Ta₄NiBe (space group I422) by r²SCAN -> modulus of elasticity in shear 95.2 GPa, Young's modulus E 249 GPa